Calculated properties

Calculations on hexagonal Ni2ZrSb (space group P63/mmc) with r2SCAN meta-GGA yield an rms atomic displacement of nickel per Cartesian direction at 298 K of 0.088 angstrom, an rms atomic displacement of zirconium per Cartesian direction at 298 K of 0.070 angstrom and an rms atomic displacement of antimony per Cartesian direction at 298 K of 0.072 angstrom.
With HSE06+SOC, we obtain for trigonal Mo3Se4S2 (space group P3m1) a thermoelectric power of the undoped crystal at 600 K of -248 μV/K and a thermoelectric power of the undoped crystal at 900 K of -164 μV/K.
Calculations on tetragonal BiIn2Se4 (space group P4/nnc) (temperature: 600 K) with r²SCAN+rVV10 yield a lattice thermal conductivity along the a axis within a single 100 nm grain of 0.59 W/(m·K), a lattice thermal conductivity along the b axis within a single 100 nm grain of 0.59 W/(m·K) and a lattice contribution to the thermal conductivity along c within one grain of size 100 nm of 1.1 W/(m·K).
Calculations on orthorhombic LaY3V4O16 (space group C222) with r2SCAN meta-GGA (remark: without LO-TO splitting) yield a highest Γ-point phonon frequency of 911 cm-1.
With r2SCAN meta-GGA, we obtain for CoGa3 (space group P42/mnm) a T_c (μ* = 0.10) of 0.65 K and a T_c (μ* = 0.16) of 0.12 K.
With r²SCAN+U and HSE06, we obtain for CaMoF6 (space group R-3) a strongest IR peak position of 514 cm-1, an intensity of the strongest infrared line of 1352 km/mol, an infrared intensity sum of 2824 km/mol and a highest polar LO phonon frequency of 663 cm-1.
With r2SCAN meta-GGA, we obtain for monoclinic Ga4SnO8 (space group C2/m) (temperature: 300 K) a median speed of heat-carrying phonons along the lowest-κ direction of 2.5 km s⁻¹ and a median relaxation time of heat-carrying phonons along the lowest-κ direction of 22 ps.
Calculations on tetragonal Hf2Pt2AlSb (space group I-42d) with r2SCAN meta-GGA yield a total (electronic + ionic) dielectric constant of 19.
With r2SCAN meta-GGA, we obtain for monoclinic BVO (space group C2) an elastic stiffness constant C11 of 49.7 GPa, an elastic stiffness constant C12 of 8.2 GPa, an elastic stiffness constant C13 of 22.0 GPa, an elastic stiffness constant C22 of 34.3 GPa, an elastic stiffness constant C23 of 3.9 GPa and an elastic stiffness constant C33 of 66.8 GPa.
Calculations on Na2Cr2TiS6 (space group C2/m) (at 300 K) with r2SCAN meta-GGA yield a median group velocity v_g of the heat carriers in the direction of maximum thermal conductivity of 2.7 km s⁻¹ and a κ-weighted median phonon lifetime for transport along the most conductive direction of 5.2 ps.
Calculations on La5InSe8 (space group I-4) with r²SCAN and r²SCAN+rVV10 yield a high-frequency relative permittivity of 9.42, an ε_ionic of 15.6, an index of refraction (n) of 3.07, an optical birefringence of 0.065, a below-bandgap Fresnel reflectance of 0.259 and an electronic polarizability of 66.5 Å³ per formula unit.
Calculations on electron transport in monoclinic silver hexafluorogermanate (space group P21/c) with r²SCAN+SOC yield an absolute Seebeck coefficient S(T = 300 K) at doping level N = 1e+18 cm⁻³ of -402 μV/K, an absolute Seebeck coefficient S(T = 300 K) at doping level N = 1e+19 cm⁻³ of -212 μV/K and an absolute Seebeck coefficient S(T = 300 K) at doping level N = 1e+20 cm⁻³ of -68 μV/K.
Calculations on electrons in MgHfN2 (space group R-3m) with HSE06+SOC yield an absolute Seebeck coefficient S(T = 300 K) at doping level N = 1e+18 cm⁻³ of -484 μV/K, an absolute Seebeck coefficient S(T = 300 K) at doping level N = 1e+19 cm⁻³ of -289 μV/K, an absolute Seebeck coefficient S(T = 300 K) at doping level N = 1e+20 cm⁻³ of -118 μV/K and an absolute Seebeck coefficient S(T = 300 K) at doping level N = 1e+21 cm⁻³ of -30 μV/K.
With r2SCAN meta-GGA, we obtain for Zn2TeSe (space group I-42d) a refractive index for light polarized perpendicular to the c axis of 2.678 and a refractive index n_c (E ∥ c) of 2.686.
With r2SCAN meta-GGA, we obtain for K3BiO4 (space group P-1) (at 300 K) a lattice thermal conductivity along the a axis within a single 100 nm grain of 0.99 W/(m·K), a lattice thermal conductivity along the b axis within a single 100 nm grain of 1.0 W/(m·K) and a lattice contribution to the thermal conductivity along c within one grain of size 100 nm of 0.90 W/(m·K).
With HSE06+SOC, we obtain for valence-band holes in tetragonal Mg2Ir5SiB2 (space group P4/mbm) an absolute Seebeck coefficient S(T = 300 K) at doping level N = 1e+18 cm⁻³ of 4 μV/K, an absolute Seebeck coefficient S(T = 300 K) at doping level N = 1e+19 cm⁻³ of 4 μV/K, an absolute Seebeck coefficient S(T = 300 K) at doping level N = 1e+20 cm⁻³ of 4 μV/K and an absolute Seebeck coefficient S(T = 300 K) at doping level N = 1e+21 cm⁻³ of 2 μV/K.
With r²SCAN+rVV10, we obtain for monoclinic copper hydroxide fluoride (space group P21/c) a c_v at 298 K of 0.651 J/g·K.
With r²SCAN+rVV10, we obtain for cubic Ce3Pt3Bi4 (space group I-43d) (temperature: 300 K) (remark: metallic, and in good metals electrons carry most of the heat; the lattice part leaves out scattering by electrons, so may be too high) a κ_lat of 1.5 W/(m·K), a lattice thermal conductivity without isotope scattering of 1.5 W/(m·K), a lattice thermal conductivity of a polycrystal with 100 nm grains of 1.0 W/(m·K), a phonon thermal diffusivity D_ph of 0.93 mm²/s, a C_V of 1.62 MJ/(m³ K) and a heat-capacity-weighted relative anharmonic linewidth (% of phonon frequency) of 1.8.
Calculations on cubic Laves phase NbCr2 with r2SCAN meta-GGA yield a resistivity ρ at 300 K of 57 micro-ohm cm.
With PBEsol+U, we obtain for cubic magnesium chromite (space group Fd-3m) a high-frequency relative permittivity of 4.63, an ε_ionic of 4.63, an index of refraction (n) of 2.15, an optical birefringence of 0.000, a below-bandgap Fresnel reflectance of 0.134 and an electronic polarizability of 9.48 Å³ per formula unit. When it is measured, the refractive index is 2 (picrochromite, cubic, at 589 nm).
Calculations on holes in LaCoC2 (space group Cc) with HSE06+SOC yield an absolute Seebeck coefficient S(T = 300 K) at doping level N = 1e+18 cm⁻³ of 539 μV/K, an absolute Seebeck coefficient S(T = 300 K) at doping level N = 1e+19 cm⁻³ of 431 μV/K, an absolute Seebeck coefficient S(T = 300 K) at doping level N = 1e+20 cm⁻³ of 234 μV/K and an absolute Seebeck coefficient S(T = 300 K) at doping level N = 1e+21 cm⁻³ of 59 μV/K.
With r2SCAN meta-GGA, we obtain for orthorhombic mercury(II) hydroxide fluoride (space group P212121) a maximum thickness-shear electromechanical coupling coefficient k² of 0.1 %, a maximum clamped-film piezoelectric constant e_31,f of 0.06 C/m2 and a maximum energy harvesting figure of merit of 0.05 GPa.
With r2SCAN meta-GGA, we obtain for tetragonal LiSr2CoN2 (space group P42/mnm) a u_rms of N along c at 298 K of 0.104 angstrom and an rms vibrational amplitude of nitrogen in a direction perpendicular to c at 298 K of 0.092 angstrom.
Calculations on La2Si2O7 (space group P1) with r2SCAN meta-GGA yield a root mean square displacement (RMSD) of O along the crystallographic a axis at 298 K of 0.088 angstrom, an rms vibrational amplitude of O in the b direction at 298 K of 0.088 angstrom and a u_rms of O along c at 298 K of 0.090 angstrom.
With r2SCAN meta-GGA, we obtain for SmZrF7 (space group P21) a high-frequency relative permittivity of 2.22, an ε_ionic of 5.21, an index of refraction (n) of 1.49, an optical birefringence of 0.010, a below-bandgap Fresnel reflectance of 0.039 and an electronic polarizability of 10.1 Å³ per formula unit.
With r2SCAN meta-GGA, we obtain for orthorhombic ZnSnAsP (space group I212121) a root mean square displacement (RMSD) of Zn along the crystallographic a axis at 298 K of 0.107 angstrom, an rms vibrational amplitude of Zn in the b direction at 298 K of 0.106 angstrom, a u_rms of Zn along c at 298 K of 0.107 angstrom, a root mean square displacement (RMSD) of Sn along the crystallographic a axis at 298 K of 0.093 angstrom, an rms vibrational amplitude of Sn in the b direction at 298 K of 0.092 angstrom and a u_rms of Sn along c at 298 K of 0.092 angstrom.
Calculations on tetragonal Ca4Sb2S (space group I-42d) with r²SCAN+SOC yield an intrinsic conductivity per unit relaxation time (σ/τ) at T = 900 K of 0.0019 ×10¹⁸ per Ω m s.
Calculations on electrons in delta-GeS2 (space group I41/acd) with r²SCAN+SOC yield an absolute Seebeck coefficient S(T = 600 K) at doping level N = 1e+18 cm⁻³ of -602 μV/K, an absolute Seebeck coefficient S(T = 600 K) at doping level N = 1e+19 cm⁻³ of -405 μV/K, an absolute Seebeck coefficient S(T = 600 K) at doping level N = 1e+20 cm⁻³ of -222 μV/K and an absolute Seebeck coefficient S(T = 600 K) at doping level N = 1e+21 cm⁻³ of -91 μV/K.
Calculations on InSb2Se (space group C2/m) with HSE06+SOC yield an intrinsic electrical conductivity in the most conductive direction divided by the relaxation time at 300 K of 0.15 ×10¹⁸ per Ω m s, an intrinsic electrical conductivity in the most conductive direction divided by the relaxation time at 600 K of 1.9 ×10¹⁸ per Ω m s, an intrinsic electrical conductivity in the most conductive direction divided by the relaxation time at 900 K of 6.0 ×10¹⁸ per Ω m s, a second-highest principal conductivity over scattering time at 300 K without doping of 0.031 ×10¹⁸ per Ω m s, a second-highest principal conductivity over scattering time at 600 K without doping of 0.41 ×10¹⁸ per Ω m s and a second-highest principal conductivity over scattering time at 900 K without doping of 1.3 ×10¹⁸ per Ω m s.
Calculations on tetragonal Na3UF8 (space group I4/mmm) with r²SCAN+U yield a net magnetization of 0.1 μ_B/atom.
With r2SCAN meta-GGA, we obtain for tetragonal CaAu4Cd2 (space group I4/mmm) a ρ_a(300 K) of 12 micro-ohm cm and a resistivity parallel to c at 300 K of 17 micro-ohm cm.
With r2SCAN meta-GGA, we obtain for monoclinic Ag3HfF7 (space group Cm) a high-frequency relative permittivity of 2.91, an index of refraction (n) of 1.71, an optical birefringence of 0.037, a below-bandgap Fresnel reflectance of 0.068, an electronic polarizability of 14.8 Å³ per formula unit and a highest polar LO phonon frequency of 559 cm-1.